DFT results

compound & symmetry & method & result \\
\hline
L12 TiAl₃ & - & HSEsol & DOS within ~0.2 eV of E_F 0.484 states/eV per atom; ⟨v_F⟩ 5.910 10⁵ m/s \\
V₃WSi₂ & Fmm2 & TM & DOS within ~0.2 eV of E_F 0.994 states/eV per atom \\